According to HSE06+D3, Sb2Se3 (P-3m1) has a calculated band gap of 0.57 eV. In the lab, Sb2Se3 (Pnma) shows a band gap of 1.2 eV (300 K).

At the DSH level, 1:2 ordered perovskite Ta2CaBa3O9 shows a calculated band gap of 6.13 eV.

According to HISS, Pd3Nb (Fmmm) has a calculated band gap of 0.00 eV.

According to GW (G₀W₀@r2SCAN), LiNaRb2Se2 (P-4m2) (using the Cs2NaLiSe2 cell parameters) has a calculated band gap of 3.78 eV.

According to rev-vdW-DF2, ZnTe has a calculated band gap of 1.05 eV. Measurements on ZnTe (F-43m) find a band gap of 2.26 eV (bulk).

According to HSE06 hybrid DFT, BiRhZr (F-43m) has a calculated band gap of 1.36 eV.

At the HSE06 hybrid DFT level, SnSi2 (I41/amd) (under biaxial strain of +1.6% in the (110) plane, other dimensions fixed) shows a calculated band gap of 0.60 eV.

At the GGA-PBEsol level, CuAg2Sr (R3m) shows a calculated band gap of 0.00 eV.

According to PBE0@PBE, scheelite HfGeO4 has a calculated band gap of 6.99 eV.

At the B1WC level, ZnO (P63/m) shows a calculated band gap of 2.48 eV. In the lab, ZnO (phase not stated) shows a band gap of 3.44 eV (direct, extrapolated to 0 K).

At the r2SCAN meta-GGA level, Al2GaY3N6 (P3m1) shows a calculated band gap of 2.25 eV.

According to PBEsol+DMFT, NiTa5 (C2/m) has a calculated band gap of 0.00 eV.

According to r2SCAN meta-GGA, Cu7Ag (Fm-3m) has a calculated band gap of 0.00 eV.

According to HISS+SOC, ZnBeIBr3 (P1) has a calculated band gap of 5.28 eV.

At the evGW@r2SCAN level, SrCaNCl (R3m) shows a calculated band gap of 3.97 eV.

According to HSE06 hybrid DFT, Al2NiAg3La2 (P3m1) (using the La2Pd3NiAl2 cell parameters) has a calculated band gap of 0.00 eV.